First-principles data

## C2 Cd1 Co1 S6 (space group R$\bar{3}$)
PET-OMat-S (machine-learned potential) results
bulk modulus: 57 GPa

## thallium telluride Tl$_{2}$Te$_{5}$ (space group I4/m)
PET-OMat-S (machine-learned potential) results
bulk modulus: 18 GPa

## AgPb intermetallic (space group Pm$\bar{3}$m)
PET-OMat-S (machine-learned potential) results
bulk modulus: 47 GPa

## lanthanum copper aluminum oxide LaCu$_{2}$AlO$_{4}$ (space group C2/m)
SevenNet-l3i5+D3(BJ) (machine-learned potential) results
bulk modulus: 118 GPa